Computed values

Within DD-PBE0 on HSE06 geometries, Na on Mg's site next to a vacancy of Mg in MgO [Fm-3m] (charge -1, spin 1, about C2v symmetry, nucleus: Mg with 6 O at 2.02 to 2.17 Å, 2.17 Å from the atom with the most spin, mean of 2 alike) (remark: the isotropic part lacks core polarization) is found to have an isotropic hyperfine constant a(²⁵Mg) of 2.07 MHz and an anisotropic ²⁵Mg hyperfine coupling constant b (A∥ = a + 2b) of -0.54 MHz.